First-principles data

## ordered W$_{0.5}$Mo$_{0.5}$S$_{1.25}$Se$_{0.75}$ (space group Cm), free-standing 2D crystal, 2 monolayers
LDA results
remark: doubtful
conduction band minimum below the vacuum level: 4.09 eV

## InAlAsSb (space group P3m1), (11-20) surface, 8.6 Å film
HSEsol results
conduction band minimum below the vacuum level: 3.69 eV

## ordered Ge$_{0.5}$SiSn$_{0.5}$C (11$\bar{2}$0) surface (space group P3m1), 5.3 Å thick
r2SCAN+D3(BJ)-ATM results
conduction band minimum below the vacuum level: 4.52 eV

## zirconium germanate (100) surface (space group C2/m), 11.2 Å thick
PBEsol results
conduction band minimum below the vacuum level: 3.39 eV

## GeSiCSn (11$\bar{2}$0) surface (space group P3m1), 3.8 Å thick
PBE+D3(BJ) results
conduction band minimum below the vacuum level: 3.99 eV

## Cd$_{2}$ZnTe$_{3}$ (010) surface (space group Imm2), 13.5 Å thick
RPBE results
conduction band minimum below the vacuum level: 3.77 eV

## AuScO$_{2}$ (10$\bar{1}$0) surface (space group P6$_{3}$/mmc), 8.4 Å thick
WC results
conduction band minimum below the vacuum level: 3.21 eV

## GeSb$_{2}$Se$_{4}$ (space group R3m), free-standing 2D crystal, 1-layer
PBE results
remark: doubtful
conduction band minimum below the vacuum level: 5.70 eV

## Al$_{3}$NPAs (11$\bar{2}$0) surface (space group P3m1), 7.3 Å thick
PBE+D2 results
conduction band minimum below the vacuum level: 3.96 eV

## ordered ZnSe$_{0.5}$Te$_{0.5}$ (11$\bar{2}$0) surface (space group R3m), 6.3 Å thick
LDA results
conduction band minimum below the vacuum level: 3.89 eV

## ZnWO4 (space group P2/c), (001) surface, 5.0 Å film
PW91 results
conduction band minimum below the vacuum level: 3.87 eV

## bismuth(III) arsenate (001) surface (space group I4$_{1}$/a), 5.8 Å thick
HSE06 results
conduction band minimum below the vacuum level: 4.15 eV